DFT results

Compound & Space group & System & Functional & Remark & Result \\
\hline
Cd7PbS7Se & R3m & - & SevenNet-l3i5 (machine-learned potential) & without LO-TO splitting & highest Γ-point phonon frequency 268 cm^-1 \\
ScTaCoSi2 & C2/m & -1% biaxial strain in the (010) plane & MACE-MPA-0 (machine-learned potential) & - & ΔE vs. the undeformed cell 2.776 meV/atom; mean in-plane normal stress in the tension-positive convention -3.017 GPa \\
orthorhombic Ru$_3$Co$_3$Ni$_2$ intermetallic & Immm & - & DFT-PBEsol & without LO-TO splitting & highest Γ-point phonon frequency 251 cm^-1 \\
orthorhombic Mg$_2$PAs$_3$ & Cmc2$_1$ & - & DFT (r2SCAN) & - & v$_t$ (polycrystal) 2.559 km/s; elastic Debye temperature θ$_D$ 294.6 K \\
tetragonal ZnAg$_2$SiTe$_4$ & I-4 & - & DFT-PBEsol & - & hole eff. mass (directional harmonic avg.) 0.157 m0; Voigt–Reuss–Hill shear modulus 18.37 GPa; aggregate Young's modulus Y (VRH) 49.26 GPa; elastic stiffness c11 68.89 GPa; elastic stiffness c12 43.53 GPa \\
monoclinic CaOF & C2/m & +1.2% biaxial strain in the (001) plane & SevenNet-0 (machine-learned potential) & - & ΔE vs. the undeformed cell 1.387 meV/atom; mean in-plane normal stress in the tension-positive convention 1.359 GPa \\
rhombohedral lithium lanthanum iron oxide (LiLa$_2$FeO$_6$) & R-3 & +1.5% uniaxial strain along [0001], other dimensions held & DFT (r2SCAN) & not the ground state & calculated band gap 1.31 eV \\
monoclinic C$_{16}$H$_6$Cl$_2$N$_4$ & P2$_1$/c & at 2 GPa & RS-DDH & - & calculated E$_g$ (direct) 2.757 eV \\
monoclinic K$_2$TeBr$_4$I$_2$ & C2/m & -3% biaxial strain in the (010) plane & r2SCAN-L & - & calculated band gap 1.90 eV \\
hexagonal Ga$_2$TeSe & P6$_3$mc & - & rev-vdW-DF2 & - & lowest zone-centre optic mode frequency (negative when imaginary) 20.88 cm^-1 \\
rhombohedral MoCs$_3$O$_3$H$_3$ & R3 & +2% uniaxial strain along [1-100], other dimensions held & hybrid DFT (HSE06) & - & calculated band gap 4.06 eV \\
tetragonal potassium gallium lead sulfide (KGaPbS$_4$) & I-4 & on the lattice of KGaSnS4 & hybrid DFT (HSE06) & - & m$_e$* 0.69 m0 \\
monoclinic NiPtBi$_3$ intermetallic & P2$_1$/m & +1.5% uniaxial strain along [001] & hybrid DFT (HSE06) & - & calculated band gap 0.00 eV \\
ZrPt5Co2 & I4/mmm & spins alternating (110) planes & DFT (r2SCAN) & - & magnetic moment 0.00 μ_B/atom \\
tetragonal HfZr$_2$Zn$_3$ intermetallic & P4/mmm & - & optPBE-vdW & - & density of states N(E) averaged over approximately E$_F$ ± 0.4 eV 0.502 states/eV per atom \\
Ga4TiO8 & C2/m & +4.5% shear strain between [001] and [010] & DFT-PBEsol & - & ΔE vs. the undeformed cell 5.538 meV/atom; σ$_{shear}$ 3.493 GPa \\